First-principles data

- Mo-Cr-Mn compound Mo4CrMn3 (space group No. 123), under biaxial strain of +3% in the (001) plane: DFT (r2SCAN) (remark: doubtful) net magnetic moment μ 0.60 Bohr magnetons per atom
- SrVF6 (strontium vanadium fluoride) (space group No. 166), AFM, alternating (10-10) planes: optB88-vdW net magnetic moment μ 0.00 Bohr magnetons per atom
- ZrV4Se10 (space group P-3m1): r²SCAN+rVV10 net magnetic moment μ 0.29 Bohr magnetons per atom
- Nb-Ru-Co-Ti compound NbRuCoTi (space group No. 216): MS-PBEl (remark: not the ground state) net magnetic moment μ 0.44 Bohr magnetons per atom
- Fe7Co (space group Fm-3m): DFT (r2SCAN) net magnetic moment μ 2.67 Bohr magnetons per atom
- V-Mn-Ir compound V4MnIr5 (space group No. 123): optB88-vdW (remark: doubtful: the result may owe much to the strain of another method's geometry) net magnetic moment μ 0.38 Bohr magnetons per atom
- Co-Ag-Cu compound Co2Ag3Cu2 (space group No. 12): TM net magnetic moment μ 0.51 Bohr magnetons per atom
- La2Mn3ZnGe4 (space group P-4m2): DFT (PBEsol) net magnetic moment μ 0.73 Bohr magnetons per atom